1. tetragonal SrTiO3, Ti-site Tc (Tc_Ti), charge +2, spin 1/2, about C1 symmetry, nucleus: Sr with 12 O at 2.65 to 2.87 Å, 3.42 Å from the atom with the most spin: r2SCAN on HSE06 geometries (remark: some of the distortion may be the host's own; the isotropic part lacks core polarization) isotropic hyperfine interaction constant A_iso for ⁸⁷Sr -1.08 MHz, ⁸⁷Sr anisotropic hyperfine coupling b (A∥ = a + 2b) -0.16 MHz